* Mg2PtCu in Fm-3m, cubic: EAM (force field) lowest ω_opt(Γ) (< 0 if imaginary) 127.9 1/cm
* damiaoite (PtIn2), +2.25% [110] uniaxial strain, lateral dimensions fixed: MACE-MPA-0 (machine-learned potential) lowest ω_opt(Γ) (< 0 if imaginary) 114.3 1/cm
* Ga5P3Sb2 in R3m, rhombohedral: PET-OMat-S (machine-learned potential) lowest ω_opt(Γ) (< 0 if imaginary) 34.98 1/cm
* Ti5Ni3 in P4/mmm, tetragonal: EAM (force field) lowest ω_opt(Γ) (< 0 if imaginary) 89.85 1/cm
* Ge3Si in Pmma, +1.5% biaxial strain in the (010) plane: Tersoff (force field) lowest ω_opt(Γ) (< 0 if imaginary) 100.5 1/cm
* Ag2In2STe3 in C2, at 1.5 GPa: HSE06 hybrid DFT lowest ω_opt(Γ) (< 0 if imaginary) 28.49 1/cm
* Si2CN4 in Aea2, orthorhombic, (001)-plane biaxial strain: +1%, cell clamped out of plane: r2SCAN+D4 lowest ω_opt(Γ) (< 0 if imaginary) 115.4 1/cm, average ε∞ 3.352, static refractive index n(0) averaged over directions 1.831
* BeZnGe2As4 in I-4, tetragonal: DFT (PBEsol) lowest ω_opt(Γ) (< 0 if imaginary) 80.92 1/cm